Task: estimate the the mean of r2SCAN and BEEF-vdW result for atomic oxygen on the Pt monolayer supported on Re(0001) at a strain of +3.5%.
Answer: adsorption energy ΔE_O at θ = 1/4 ML -0.97 eV, frequency of the oxygen vibration normal to the surface at 1/4 ML coverage 465 cm^-1 and surface–subsurface layer swap energy with adsorbed O -0.44 eV/atom